{"compound": "α-cristobalite SiO2(101) surface with 4.9 OCH3 groups per nm²", "system": "reaction C-H* + RuO4 → C-(RuO4·H)*, 1.63 nm² periodic slab, gas held at 10 Pa", "method": "transition-state theory on HSE06-D3(BJ)//r2SCAN+rVV10", "remark": "r2SCAN+rVV10 missed its lab check on sticking probabilities; its electronic state is in doubt", "activation energy for reaction out of the adsorbed state from the Arrhenius equation at 250 °C [eV]": 0.80, "log10(k/s⁻¹) from the adsorbed state at 250 °C": 3.3, "common logarithm of the rate coefficient for the reverse process (per second) at 250 °C": -13.2, "log10 of the reaction probability at 250 °C": -8.4}
{"compound": "bare TiN(100) surface", "system": "reaction Ru(tmm)(CO)3 → Ru(tmm)(CO)2* + CO* (Ru(tmm)(CO)3 = tricarbonyl(trimethylenemethane)ruthenium) at a full inhibitor layer of imidazole (bound by imidazole → C3H3N2* + ½ H2; 3.9 per nm²), less one molecule per cell,, 1.78 nm² periodic slab, gas held at 10 Pa", "method": "transition-state theory on rev-vdW-DF2//r2SCAN+rVV10", "remark": "not checked against measurements; from a constrained structure, not a true saddle; the inhibitors move aside, over an unknown barrier; the top may be a constrained point on the way into the layer; with estimated vibrations", "activation energy for reaction out of the adsorbed state from the Arrhenius equation at 250 °C [eV]": 1.09, "log10(k/s⁻¹) from the adsorbed state at 250 °C": 2.6, "common logarithm of the rate coefficient for the reverse process (per second) at 250 °C": 3.6, "log10 of the gross forward rate per site in s⁻¹ at 250 °C, not corrected for the reverse reaction": -2.5}
{"compound": "bare (111) face of platinum", "system": "reaction MoO2Cl2 → MoO2Cl* + Cl* at a full inhibitor layer of pyridine (bound by pyridine → C5H4N* + ½ H2; 4.2 per nm²), 1.67 nm² periodic slab, gas held at 10 Pa", "method": "transition-state theory on rev-vdW-DF2//r2SCAN+rVV10", "remark": "not checked against measurements; from a constrained structure, not a true saddle; the adsorbed precursor is ionized, so this holds only at about one per cell; the inhibitors move aside, over an unknown barrier; the top may be a constrained point on the way into the layer; with estimated vibrations", "activation energy for reaction out of the adsorbed state from the Arrhenius equation at 400 °C [eV]": 0.93, "log10(k/s⁻¹) from the adsorbed state at 400 °C": 5.7, "log10 of the gross forward rate per site in s⁻¹ at 400 °C, not corrected for the reverse reaction": -1.5}
{"compound": "bare Cu(100)", "system": "reaction RuO4 → RuO3* + O*, 1.01 nm² cell, gas at 10 Pa", "method": "transition-state theory on r2SCAN+rVV10", "remark": "this method missed its lab check on sticking probabilities; a higher saddle may lie on the way; the path was followed in a higher electronic state", "activation energy for reaction out of the adsorbed state from the Arrhenius equation at 250 °C [eV]": 0.22, "log10 of the forward prefactor in s⁻¹ at 250 °C, with the adsorbed state as the initial state": 12.0, "log10(k/s⁻¹) from the adsorbed state at 250 °C": 9.8, "common logarithm of the rate coefficient for the reverse process (per second) at 250 °C": 4.2, "log10 of the reaction probability at 250 °C": 0.0}
{"compound": "amorphous Al2O3 with 7.2 OH per 100 Å² of surface", "system": "reaction O-H* + RuO4 → O-RuO3(OH)*, 1.11 nm² periodic slab, gas held at 10 Pa", "method": "transition-state theory on HSE06-D3(BJ)//r2SCAN+rVV10", "remark": "r2SCAN+rVV10 missed its lab check on sticking probabilities; includes a surface proton's move; its electronic state is in doubt; one patch of a glass that a learned potential made; the slab has a lower form", "activation energy for reaction out of the adsorbed state from the Arrhenius equation at 250 °C [eV]": 1.78, "log10(k/s⁻¹) from the adsorbed state at 250 °C": -5.3, "log10 of the gross forward rate per site in s⁻¹ at 250 °C, not corrected for the reverse reaction": -9.4}
{"compound": "bare (110) face of tungsten", "system": "reaction Mo(CO)6 → Mo(CO)6* (between the inhibitors) at a full inhibitor layer of (dimethylamino)dimethyl(octyl)silane (bound by SiMe2(nOct)(NMe2) → SiC11H26N* + CH3*; 1.3 per nm²), 1.48 nm² periodic slab, gas held at 10 Pa", "method": "transition-state theory on rev-vdW-DF2//r2SCAN+rVV10", "remark": "not checked against measurements; from a constrained structure, not a true saddle; the inhibitors move aside, over an unknown barrier; the top may be a constrained point on the way into the layer; with estimated vibrations", "activation energy for reaction out of the adsorbed state from the Arrhenius equation at 250 °C [eV]": 0.69, "log10(k/s⁻¹) from the adsorbed state at 250 °C": 5.4, "common logarithm of the rate coefficient for the reverse process (per second) at 250 °C": -18.0, "log10 of the reaction probability at 250 °C": -6.7}
{"compound": "amorphous HfO2 with 6.7 OH per 100 Å² of surface", "system": "reaction O-H* + HfCl4 → O-HfCl3* + HCl at a full inhibitor layer of butyltrihydroxysilane (bound by Si(nBu)(OH)3 + OH* → SiC4H11O3* + H2O; 4.2 per nm²), less one molecule per cell,, 1.19 nm² periodic slab, gas held at 10 Pa", "method": "transition-state theory on ωB97M-V//r2SCAN+rVV10", "remark": "not checked against measurements; from a constrained structure, not a true saddle; one patch of a glass that a learned potential made; the reference layer relaxed to a lower form; with estimated vibrations", "activation energy for reaction out of the adsorbed state from the Arrhenius equation at 250 °C [eV]": 0.96, "log10(k/s⁻¹) from the adsorbed state at 250 °C": 3.0, "log10 of the reaction probability at 250 °C": 0.0}
{"compound": "bare (0001) face of ruthenium", "system": "reaction imidazole → C3H3N2* + H* (by C-H scission), 1.01 nm² periodic slab, gas held at 10 Pa", "method": "transition-state theory on optB88-vdW//r2SCAN+rVV10", "remark": "r2SCAN+rVV10 missed its lab check on sticking probabilities; a lower path may exist", "activation energy for reaction out of the adsorbed state from the Arrhenius equation at 250 °C [eV]": 0.31, "log10(k/s⁻¹) from the adsorbed state at 250 °C": 10.9, "common logarithm of the rate coefficient for the reverse process (per second) at 250 °C": 6.2, "log10 of the reaction probability at 250 °C": 0.0}
{"compound": "native oxide of molybdenum, modeled as amorphous MoO3 with 4.1 OH per nm²", "system": "reaction Ru(EtCp)2 → C14H17Ru* + H* (by C-H scission; Ru(EtCp)2 = bis(ethylcyclopentadienyl)ruthenium) at a full inhibitor layer of bis(dimethylamino)dimethylsilane (bound by SiMe2(NMe2)2 + H* → SiC4H12N* + C2H7N; 2.0 per nm²), less one molecule per cell,, 1.46 nm² periodic slab, gas held at 10 Pa", "method": "transition-state theory on HSE06-D3(BJ)//r2SCAN+rVV10", "remark": "not checked against measurements; from a constrained structure, not a true saddle; one patch of a glass that a learned potential made; the adsorbed precursor is ionized, so this holds only at about one per cell; with estimated vibrations", "activation energy for reaction out of the adsorbed state from the Arrhenius equation at 250 °C [eV]": 0.98, "log10(k/s⁻¹) from the adsorbed state at 250 °C": 4.2, "log10 of the gross forward rate per site in s⁻¹ at 250 °C, not corrected for the reverse reaction": -2.6}
{"compound": "bare (0001) face of cobalt", "system": "reaction C5H7O2* + H2 → Hacac + H* at a full inhibitor layer of acetylacetone (enol) (bound by Hacac → C5H7O2* + ½ H2; 2.7 per nm²), 1.47 nm² periodic slab, gas held at 10 Pa", "method": "transition-state theory on rev-vdW-DF2//r2SCAN+rVV10", "remark": "r2SCAN+rVV10 missed its lab check on layers' densities and losses", "activation energy for reaction out of the adsorbed state from the Arrhenius equation at 250 °C [eV]": 1.03, "log10(k/s⁻¹) from the adsorbed state at 250 °C": 1.0, "log10 of the reaction probability at 250 °C": -12.3}
{"compound": "Si(100)-2×1 fully covered by H–Si–Si–NH2 dimers with the same orientation along the row", "system": "reaction N-H* + HfCp(NMe2)3 → N-Hf(C5H5)(NMe2)2* + HNMe2 (HfCp(NMe2)3 = (cyclopentadienyl)tris(dimethylamido)hafnium), 1.18 nm² periodic slab, gas held at 10 Pa", "method": "transition-state theory on optB88-vdW//r2SCAN+rVV10", "remark": "r2SCAN+rVV10 missed its lab check on sticking probabilities", "activation energy for reaction out of the adsorbed state from the Arrhenius equation at 250 °C [eV]": 0.49, "log10(k/s⁻¹) from the adsorbed state at 250 °C": 5.7, "common logarithm of the rate coefficient for the reverse process (per second) at 250 °C": 8.6, "log10 of the reaction probability at 250 °C": -5.8}
{"compound": "bare Rh(111)", "system": "reaction Hf(NMe2)4 → C8H23HfN4* + H* (by C-H scission; Hf(NMe2)4 = tetrakis(dimethylamido)hafnium) at a full inhibitor layer of (dimethylamino)trimethylsilane (bound by SiMe3(NMe2) → SiC5H14N* + ½ H2; 2.0 per nm²), 0.99 nm² cell, gas at 10 Pa", "method": "transition-state theory on r2SCAN+rVV10", "remark": "not checked against measurements; r2SCAN+rVV10's magnetism here may be an artefact; with estimated vibrations", "activation energy for reaction out of the adsorbed state from the Arrhenius equation at 250 °C [eV]": 0.62, "log10 of the forward prefactor in s⁻¹ at 250 °C, with the adsorbed state as the initial state": 8.5, "log10(k/s⁻¹) from the adsorbed state at 250 °C": 2.5, "common logarithm of the rate coefficient for the reverse process (per second) at 250 °C": 8.5, "log10 of the reaction probability at 250 °C": -7.9}
{"compound": "amorphous Ta2O5 at an OH density of 4.7 nm⁻², with the O-Ru(C5H5)(CO)2* product of RuCpEt(CO)2 + O-H* → O-Ru(C5H5)(CO)2* + C2H6", "system": "reaction Ru(C5H5)(CO)2* + H2 → RuH(C5H5)(CO)2* + H* (with that H on an atom that held the fragment, and then RuC7H6O2 leaves to the gas), 1.27 nm² periodic slab, gas held at 10 Pa", "method": "transition-state theory on rev-vdW-DF2//r2SCAN+rVV10", "remark": "not checked against measurements; one patch of a glass that a learned potential made; the slab has a lower form", "activation energy for reaction out of the adsorbed state from the Arrhenius equation at 250 °C [eV]": 1.27, "log10(k/s⁻¹) from the adsorbed state at 250 °C": -0.6, "common logarithm of the rate coefficient for the reverse process (per second) at 250 °C": -1.2, "E_a for desorption of the gaseous product (Arrhenius, 250 °C) [eV]": 0.79, "log10(k_des/s⁻¹) of the gaseous product at 250 °C": 11.1, "log10 of the reaction probability at 250 °C": -13.8}
{"compound": "O-precovered Mo(110) (θ = 0.5 ML, threefold hollows, 2×1 structure)", "system": "reaction [C6H6N]* + MoO2Cl2 → Cl* + [C6H6N]MoO2Cl at a full inhibitor layer of aniline (bound by aniline → C6H6N* + ½ H2; 3.9 per nm²), 1.82 nm² periodic slab, gas held at 10 Pa", "method": "transition-state theory on rev-vdW-DF2//r2SCAN+rVV10", "remark": "not checked against measurements; from a constrained structure, not a true saddle; with estimated vibrations", "activation energy for reaction out of the adsorbed state from the Arrhenius equation at 400 °C [eV]": 1.55, "log10(k/s⁻¹) from the adsorbed state at 400 °C": -0.6, "common logarithm of the rate coefficient for the reverse process (per second) at 400 °C": 2.9, "log10 of the reaction probability at 400 °C": -14.7}